First-principles data

Crystal  Space group  System  Theory  Remark  Result
short-circuited capacitor of tetragonal P4mm PbZr$_{0.5}$Ti$_{0.5}$O$_{3}$(001) with TiC(001) electrodes  -  16 cation planes thick, ending in (Zr,Ti)O2 below and PbO above, ordered alloy, rock-salt TiC strained to fit the film, abrupt single-domain model, polarized away from the top interface  TASK on r2SCAN+rVV10 geometries  not checked against measurements; the electrode is strained by up to 7.7%; carriers spilled into the film in r2SCAN+rVV10, so barriers and fields reflect a pinned band edge, not the interface  normal component of the electric field within the film (negative if directed against the polarisation) -5.7 MV/cm
H$_{2}$O$_{2}$/NH$_{3}$ oxidation of the Ge-H bond in the germanium cluster model Ge(GeH$_{3}$)$_{3}$-H, in water  -  3 more explicit waters, c(etchant) = 1 mol/L, etchant preassembled, oxidation in one step  PBE0-D3(BJ)/SMD//B3LYP-D4  this method missed its lab check  G$_{rel}$ of the reactant complex (RC) at 25 °C, with the infinitely separated reactants set to zero 20.4 kJ mol⁻¹; Gibbs energy of the transition state relative to the separated reactants (Ge-O forms, H-O forms, Ge-H breaks, O-O breaks and H transfer, 25 °C) 120.0 kJ mol⁻¹; relative free energy of the product complex (PC) at 25 °C, with the sum of the isolated reactants set to zero -328.2 kJ mol⁻¹
hexagonal La2O3  P-3m1  Y on La's site next to interstitial H, charge 0, spin 1/2, about Cs symmetry, nucleus: La with 7 O at 2.35 to 2.74 Å, 4.81 Å from the atom with the most spin, mean of 2 alike  DD-PBE0 on HSE06 geometries  this charge is never the stable one; the isotropic part lacks core polarization  isotropic hyperfine constant a$_{iso}$ of ¹³⁹La 22.6 MHz; anisotropic ¹³⁹La hyperfine coupling constant b (A∥ = a + 2b) 3.68 MHz
amorphous InGaZnO4  -  Ga atom (bonded to 5 O; to 6 O without the defect; 2.34 Å from the defect) at an O vacancy holding one H (charge -1; as H on metal; the missing O was bonded to 2 In, 1 Ga and 1 Zn; nearest metals In at 1.8 Å, Zn at 1.9 Å, Ga at 2.3 Å, In at 2.6 Å and Zn at 3.0 Å)  r²SCAN  such values missed their lab check; a learned potential made the glass; it may ionize in a larger cell; metals trap two of the electrons, and in HSE06 such forms are almost never as stable as charge +1  ⁷¹Ga NMR quadrupolar coupling parameter C_Q 22.4 MHz; asymmetry parameter of the nuclear quadrupole interaction 0.18
the gas-phase ligand exchange WO(CH3)3F + Al(CH3)3 → WO(CH3)4 + Al(CH3)2F  -  -  ωB97M-V//ωB97X-D3(BJ)  not checked against measurements  Δ$_{r}$H(298 K) -10.4 kJ mol⁻¹; Gibbs free energy of reaction at 100 °C and 1 bar -9.0 kJ mol⁻¹; Gibbs free energy of reaction at 200 °C and 1 bar -9.1 kJ mol⁻¹; Gibbs free energy of reaction at 300 °C and 1 bar -9.3 kJ mol⁻¹; Gibbs free energy of reaction at 400 °C and 1 bar -9.6 kJ mol⁻¹
gas-phase oxidative addition Pt(CH3)2(cod) + SiH2Cl2 → Pt(SiH2Cl)(CH3)2(cod)Cl  -  cod: 1,5-cyclooctadiene  ωB97X-D3(BJ)  -  Hirshfeld atomic charge on platinum in reactant 1 0.36 e; internuclear distance of the reacting Si–Cl bond in the second reactant 2.04 Å; Mayer bond order (MBO) of the reactive Si–Cl bond in the second reactant 1.18; Si Hirshfeld charge (reactant 2) 0.35 e
RuAl (CsCl-type) Σ7(321)[$\bar{1}$11] STGB with Mn substituted for Ru  -  solute coverage 3.0 atoms/nm²  PBEsol + Landauer transport  the same calculation in r2SCAN missed its lab check on pure metals' clean boundaries; what a magnetic solute adds depends strongly on the functional; may not be converged  spin-up channel area-specific resistance 2.06 fΩ m²; spin-down specific resistance 3.37 fΩ m²
a bilayer of H-WSeTe (Te-W-Se from the bottom) on H-WSeTe (Se-W-Te from the bottom) sliding from AbA BaB to AbA CbC stacking  -  sites lettered from the bottom, anions in capitals  optB86b-vdW  not checked against measurements  fixed lattice constant (a = a$_{monolayer}$) 3.410 Å